First-principles data

According to HSE, a (10-10) film of Al5 Cu1 Y3 (about 12 Å thick (on the ordered crystal's own axes), with Lu for the outermost Y) has a density of states within about 0.2 eV of the Fermi energy of 0.313 states/eV per atom. At the GGA-PBEsol level, the (100) Ir4 Ni1 surface [I4/m, no. 87] (6.0 Å film) shows a density of states within about 0.2 eV of the Fermi energy of 1.516 states/eV per atom. At the HSE level, a (100) film of Ba3Al2Sn2 (about 11 Å thick, with In for the outermost Al) shows a density of states within about 0.2 eV of the Fermi energy of 0.865 states/eV per atom. According to r2SCAN+rVV10, Ca2 Pd3 [Cmce, no. 64] has a density of states within about 0.2 eV of the Fermi energy of 0.268 states/eV per atom. At the HISS level, the (001) Ba4 In2 O1 surface [I4_1/amd, no. 141] (22.8 Å film) shows a density of states within about 0.2 eV of the Fermi energy of 0.645 states/eV per atom. At the N12 level, Al1 Cu3 Ni4 [I4/mmm, no. 139] shows a density of states within about 0.2 eV of the Fermi energy of 0.546 states/eV per atom. At the vdW-DF2 level, the (100) surface of Fe8Pt [I4/mmm] (12.8 Å film) shows a density of states within about 0.2 eV of the Fermi energy of 1.267 states/eV per atom, a spin polarization near E_F of -4.48 % and a highest spin magnetic moment among all atomic sites of 2.744 μB. According to HSE, the (100) Co1 La4 Te2 surface [I4/mmm, no. 139] (12.1 Å film) has a density of states within about 0.2 eV of the Fermi energy of 0.762 states/eV per atom. According to LDA, Au5 Hf1 [C2/m, no. 12] has a density of states within about 0.2 eV of the Fermi energy of 0.431 states/eV per atom. At the r2SCAN+D3(BJ) level, the (110) Al1 O1 Ti3 surface [Cmcm, no. 63] (11.6 Å film) shows a density of states within about 0.2 eV of the Fermi energy of 0.764 states/eV per atom. According to GGA-PBEsol, the (100) Al5 Ti1 surface [Cmmm, no. 65] (7.9 Å film) has a density of states within about 0.2 eV of the Fermi energy of 0.684 states/eV per atom. According to HSE, the (100) Ba2 F2 Fe2 O1 Se2 surface [I4/mmm, no. 139] (6.2 Å film) has a density of states within about 0.2 eV of the Fermi energy of 0.144 states/eV per atom, a spin polarization near E_F of -1.62 % and a highest spin magnetic moment among all atomic sites of 3.331 μB. According to GGA-PBEsol, a (001) film of Mo4 Ta3 (about 11 Å thick ({100} on the underlying cubic axes)) has a density of states within about 0.2 eV of the Fermi energy of 1.561 states/eV per atom. At the HSE level, the (100) Au4 In1 Sr1 Zn1 surface [I-4m2, no. 119] (3.5 Å film) (remark: doubtful) shows a density of states within about 0.2 eV of the Fermi energy of 0.293 states/eV per atom. According to GGA-PBEsol, the (001) surface of WP4 [C2/c] (8.1 Å film) has a density of states within about 0.2 eV of the Fermi energy of 0.417 states/eV per atom. At the HSE level, LaPtBi [P63mc] shows a density of states within about 0.2 eV of the Fermi energy of 0.225 states/eV per atom.